compound, space group, case, method, remark, result, expt.
monoclinic In2GaAl3N6, "Cm, monoclinic", -, DFT-PBEsol, doubtful, direction-averaged hole mass mh (harmonic mean) 1.129 m₀, -
In4SeS3, P1, -, PBEsol+D3, -, direction-averaged hole mass mh (harmonic mean) 0.343 m₀, -
SnMoO5, Pm, -, DFT-PBE, -, direction-averaged hole mass mh (harmonic mean) 2.097 m₀, -
GeP, -, "sheet, -1% biaxial strain in its plane", GLLB-SC, -, direction-averaged hole mass mh (harmonic mean) 0.399 m₀, -
tetragonal BaTiO3, P4mm, at 2.5 GPa, MS2, doubtful, direction-averaged hole mass mh (harmonic mean) 1.186 m₀, -
rhombohedral SnC, "R3m, rhombohedral", -, DFT-r2SCAN, -, direction-averaged hole mass mh (harmonic mean) 0.200 m₀, -
monoclinic YLuSi2O7, "C2, monoclinic", -0.8% axial strain in the [001] direction, DFT-PBEsol, -, direction-averaged hole mass mh (harmonic mean) 2.465 m₀; total energy per atom referenced to zero strain 0.360 meV per atom; uniaxial stress (tension positive) -0.992 GPa, -
monoclinic Mn2TiMoO7, "Cm, monoclinic", -, mBJ, doubtful, direction-averaged hole mass mh (harmonic mean) 1.525 m₀, -
rhombohedral GaAl6P7, "R3m, rhombohedral", in the GaAl6As7 lattice, DFT-PBEsol, -, direction-averaged hole mass mh (harmonic mean) 0.285 m₀, -
cubic La2Zr2O7, "Fd-3m, cubic", -2.4% axial strain in the [001] direction, DFT (LDA), -, direction-averaged hole mass mh (harmonic mean) 0.799 m₀, -
trigonal ordered GaP0.5As0.5, "P3m1, trigonal", "(0001) biaxial strain, ε = +1.5%", DFT-PBEsol, -, direction-averaged hole mass mh (harmonic mean) 0.131 m₀; total energy per atom referenced to zero strain 4.898 meV per atom; mean in-plane stress σ∥ (positive = tensile) 2.517 GPa, -
MnTiO3-I, -, in the ZnTiO3 lattice, DFT-r2SCAN, doubtful, direction-averaged hole mass mh (harmonic mean) 2.157 m₀, -
rhombohedral ordered Sn0.2Si0.8C, "R3m, rhombohedral", "(0001) in-plane biaxial strain of +3%, no out-of-plane cell relaxation", DFT-PBEsol, -, direction-averaged hole mass mh (harmonic mean) 0.614 m₀; total energy per atom referenced to zero strain 30.82 meV per atom; mean in-plane stress σ∥ (positive = tensile) 13.61 GPa, -
anatase-type SnO2, "I4_1/amd, tetragonal", -, LDA (VWN), -, direction-averaged hole mass mh (harmonic mean) 3.468 m₀, -
monoclinic Cd3Ga2SnO8, "Cm, monoclinic", -, PBE+D3(BJ), doubtful, direction-averaged hole mass mh (harmonic mean) 1.909 m₀, -
orthorhombic MgCd2HgSe4, "Pmm2, orthorhombic", -, GLLB-SC, doubtful, direction-averaged hole mass mh (harmonic mean) 0.288 m₀, -
triclinic ordered Hf0.5Zr0.5Cl4, "P-1, triclinic", "(100) in-plane biaxial strain of -3.6%, no out-of-plane cell relaxation", optB88-vdW, doubtful, direction-averaged hole mass mh (harmonic mean) 1.524 m₀, -
rhombohedral Ag2TaNbO6, "R3, rhombohedral", "(0001) biaxial strain, ε = +4.5%", DFT-PBEsol, doubtful, direction-averaged hole mass mh (harmonic mean) 2.397 m₀, -
monoclinic CuAlW2O8, "P2, monoclinic", -, DFT-PBEsol, doubtful, direction-averaged hole mass mh (harmonic mean) 1.843 m₀, -
rhombohedral ordered Sc0.5Al0.5N, "R-3m, rhombohedral", "(11-20) biaxial strain, ε = +2%", PW91, -, direction-averaged hole mass mh (harmonic mean) 0.485 m₀; total energy per atom referenced to zero strain 11.84 meV per atom; mean in-plane stress σ∥ (positive = tensile) 9.531 GPa, -
CdHg3Cl8, P-42m, -, PBE+D3(BJ), -, direction-averaged hole mass mh (harmonic mean) 0.866 m₀, -
tetragonal ordered Hf0.5Zr0.5O2, "P-4m2, tetragonal", "+1.12% shear, axes [110] and [001]", AM05, doubtful, direction-averaged hole mass mh (harmonic mean) 1.191 m₀, -
chalcostibite CuSbS2, -, "(001) biaxial strain, ε = +1.6%", PBE+D3(BJ), -, direction-averaged hole mass mh (harmonic mean) 2.342 m₀, -
tetragonal LaLuAl2O6, "I-42m, tetragonal", "(001) biaxial strain, ε = +1%", DFT-PBEsol, -, direction-averaged hole mass mh (harmonic mean) 1.138 m₀; total energy per atom referenced to zero strain 1.965 meV per atom; mean in-plane stress σ∥ (positive = tensile) 3.249 GPa, -
BaSnTi2O6, P4mm, -, WC, doubtful, direction-averaged hole mass mh (harmonic mean) 0.694 m₀, -
delafossite ScAgO2, "R-3m, rhombohedral", -, DFT-PBE, -, direction-averaged hole mass mh (harmonic mean) 0.740 m₀, -
tetragonal ordered Mg0.5Zn0.5Te, "P-4m2, tetragonal", "(110) biaxial strain, ε = +2.4%", PBE+D3(BJ), -, direction-averaged hole mass mh (harmonic mean) 0.274 m₀, -
Zn5Se3Te2, Imm2, "+2% uniaxial strain along [001], other dimensions held", DFT-PBEsol, -, direction-averaged hole mass mh (harmonic mean) 0.369 m₀; total energy per atom referenced to zero strain 1.927 meV per atom; uniaxial stress (tension positive) 1.571 GPa, -
monoclinic ordered Sn0.75Ge0.25O2, "P2, monoclinic", +2% axial strain in the [010] direction, DFT-PBEsol, doubtful, direction-averaged hole mass mh (harmonic mean) 2.756 m₀, -
tetragonal MgGeO2, "P4mm, tetragonal", -, rev-vdW-DF2, doubtful, direction-averaged hole mass mh (harmonic mean) 1.754 m₀, -
orthorhombic ordered Hf0.25Zr0.75O2, "Amm2, orthorhombic", "(010) biaxial strain, ε = -1%", DFT-PBEsol, doubtful, direction-averaged hole mass mh (harmonic mean) 1.664 m₀, -
4H-SiC, P63mc, +2% biaxial strain in the (11-20) plane, DFT-PBEsol, -, direction-averaged hole mass mh (harmonic mean) 0.653 m₀; total energy per atom referenced to zero strain 13.73 meV per atom; mean in-plane stress σ∥ (positive = tensile) 10.40 GPa, "unstrained SiC (4H, P63mc): hole mass 1 m_e (300 K)"